Computed values

With r2SCAN+DMFT at 600 K with no U on the anions, we obtain for Ti4GeN3 in P63/mmc a ratio of DMFT to DFT optical spectral weight up to 0.5 eV of 96 %, a daylight transmittance at a film thickness of 10 nm from dynamical mean-field theory of 30.8 %, a solar absorptance αs of the smooth metallic surface (DMFT) of 35 %, an optical absorption coefficient α at λ = 633 nm (DMFT) of 84.4 per μm, a reflectivity at 633 nm (DMFT) of 70 % and a PM-phase bandgap Eg in the DMFT calculation of optical spectra of 0.0 eV.
Calculations on GaTi₈N₄ in #87 with r2SCAN+DMFT at 600 K with no U on the anions yield a ratio of DMFT to DFT optical spectral weight up to 0.5 eV of 97 %, a DMFT-calculated visible light transmission (VLT) through a 10 nm metal layer of 26 %, a DMFT solar absorptance of a flat surface of 44.7 %, an optical absorption coefficient α at λ = 5000 nm (DMFT) of 24.9 per μm, a reflectivity at 5000 nm (DMFT) of 82 % and a PM-phase bandgap Eg in the DMFT calculation of optical spectra of 0.0 eV.
Calculations on Al₂VO₅ in #63 with r2SCAN+DMFT at 600 K with no U on the anions (remark: as a metal, which may be false) yield a ratio of DMFT to DFT optical spectral weight up to 0.5 eV of 8 %, a DMFT-calculated visible light transmission (VLT) through a 10 nm metal layer of 94 %, a solar absorptance αs of the smooth metallic surface (DMFT) of 88 %, an optical absorption coefficient α at λ = 633 nm (DMFT) of 1.2 per μm, a reflectivity at 633 nm (DMFT) of 12 % and a paramagnetic band gap in the DMFT optical calculation of 0.0 eV.
Calculations on Ti₃ON in #161 with r2SCAN+DMFT at 600 K with no U on the anions yield a ratio of DMFT to DFT optical spectral weight up to 0.5 eV of 94 %, a DMFT-calculated visible light transmission (VLT) through a 10 nm metal layer of 25 %, a DMFT solar absorptance of a flat surface of 44.7 %, an optical absorption coefficient α at λ = 5000 nm (DMFT) of 26.7 per μm, a reflectivity at 5000 nm (DMFT) of 87 % and a PM-phase bandgap Eg in the DMFT calculation of optical spectra of 0.0 eV.
Calculations on Ti6CN3 in P21/m with r2SCAN+DMFT at 600 K with no U on the anions yield a ratio of DMFT to DFT optical spectral weight up to 0.5 eV of 98 %, a DMFT-calculated visible light transmission (VLT) through a 10 nm metal layer of 27 %, a DMFT solar absorptance of a flat surface of 45.7 %, an optical absorption coefficient α at λ = 5000 nm (DMFT) of 22.2 per μm, a reflectivity at 5000 nm (DMFT) of 80 % and a PM-phase bandgap Eg in the DMFT calculation of optical spectra of 0.0 eV.
Calculations on Ti₃O₂ in #167 with r2SCAN+DMFT at 600 K with no U on the anions yield a ratio of DMFT to DFT optical spectral weight up to 0.5 eV of 106 %, a DMFT-calculated visible light transmission (VLT) through a 10 nm metal layer of 23 %, a DMFT solar absorptance of a flat surface of 43.1 %, an optical absorption coefficient α at λ = 5000 nm (DMFT) of 16.0 per μm, a reflectivity at 5000 nm (DMFT) of 72 % and a PM-phase bandgap Eg in the DMFT calculation of optical spectra of 0.0 eV.
With r2SCAN+DMFT at 600 K with no U on the anions, we obtain for ordered Hf₀.₁₂₅Ti₀.₈₇₅N in #225 a ratio of DMFT to DFT optical spectral weight up to 0.5 eV of 91 %, a DMFT-calculated visible light transmission (VLT) through a 10 nm metal layer of 72 %, a DMFT solar absorptance of a flat surface of 25.3 %, an optical absorption coefficient α at λ = 5000 nm (DMFT) of 71.5 per μm, a reflectivity at 5000 nm (DMFT) of 97 % and a PM-phase bandgap Eg in the DMFT calculation of optical spectra of 0.0 eV.
With r2SCAN+DMFT at 600 K with no U on the anions, we obtain for epsilon-TiO a ratio of DMFT to DFT optical spectral weight up to 0.5 eV of 82 %, a DMFT-calculated visible light transmission (VLT) through a 10 nm metal layer of 19 %, a DMFT solar absorptance of a flat surface of 44.8 %, an optical absorption coefficient α at λ = 5000 nm (DMFT) of 11.0 per μm, a reflectivity at 5000 nm (DMFT) of 69 % and a PM-phase bandgap Eg in the DMFT calculation of optical spectra of 0.0 eV.
With r2SCAN+DMFT at 600 K with no U on the anions, we obtain for Ti3CN2 in Immm a ratio of DMFT to DFT optical spectral weight up to 0.5 eV of 94 %, a DMFT-calculated visible light transmission (VLT) through a 10 nm metal layer of 60 %, a DMFT solar absorptance of a flat surface of 42.3 %, an optical absorption coefficient α at λ = 5000 nm (DMFT) of 59.5 per μm, a reflectivity at 5000 nm (DMFT) of 96 % and a PM-phase bandgap Eg in the DMFT calculation of optical spectra of 0.0 eV.
Calculations on Ti₃CO₂ in #70 with r2SCAN+DMFT at 600 K with no U on the anions yield a ratio of DMFT to DFT optical spectral weight up to 0.5 eV of 96 %, a DMFT-calculated visible light transmission (VLT) through a 10 nm metal layer of 44 %, a DMFT solar absorptance of a flat surface of 35.5 %, an optical absorption coefficient α at λ = 5000 nm (DMFT) of 33.3 per μm, a reflectivity at 5000 nm (DMFT) of 88 % and a PM-phase bandgap Eg in the DMFT calculation of optical spectra of 0.0 eV.